First-principles data

When trigonal MoPtS3Te (P3m1, no. 156) is calculated with r2SCAN+rVV10, the lowest zone-center optical phonon frequency (negative if imaginary) is 25.58 cm^-1.
We ran r2SCAN+D4 on AcSCl (F-43m) (+1% biaxial strain in the (111) plane) and found that its average volume per atom is 29.3 Å^3/atom.
We ran LAK on CsBe4P3 (P4/mmm) (+1% uniaxial strain along [100]) and found that its average volume per atom is 17.5 Å^3/atom.
We ran DFT (r2SCAN) on Ti4WV3C4 (R3m) and found that its density of states N(E) averaged over approximately E_F ± 0.4 eV is 0.771 states/eV per atom.